DFT results

Within r2SCAN on HSE06 geometries, substitutional tungsten on the aluminum site in aluminium nitride (charge -1, spin 2, about Cs symmetry, nucleus: Al with 4 N at 1.83 to 1.90 Å, 3.32 Å from the atom with the most spin, mean of 2 alike) (remark: sensitive to the k-mesh) is found to have an aluminum-27 nuclear quadrupole coupling eQV_zz/h of -3.53 MHz and an integrated spin magnetization in the atom's Voronoi volume of 0.023 electrons.

Substitutional fluorine on the oxygen site complexed with substitutional zinc on the aluminum site in corundum (aluminum(III) oxide) (charge +1, spin 1/2, about C1 symmetry, nucleus: Al with 6 O at 1.85 to 1.95 Å, 1.95 Å from the atom with the most spin) was studied in PBEsol on HSE06 geometries, where its aluminum-27 nuclear quadrupole coupling eQV_zz/h equals 3.38 MHz and its integrated spin magnetization in the atom's Voronoi volume equals -0.003 electrons.